{"compound": "non-crystalline InGaZnO4 formed by cooling at 270 kelvin per picosecond", "system": "O atom (bonded to 1 In and 2 Ga; 2.73 Å from the defect) at an O vacancy holding one H (charge +1; as H on metal; the missing O was bonded to 1 In, 1 Ga and 1 Zn; nearest metals Ga at 1.8 Å, Zn at 1.9 Å, In at 2.2 Å, Zn at 3.2 Å and Ga at 3.2 Å)", "method": "DFT-r2SCAN", "remark": "such values missed their lab check; a learned potential made the glass", "¹⁷O quadrupole coupling C_Q (eQV_zz/h) [MHz]": 5.15, "η_Q": 0.20}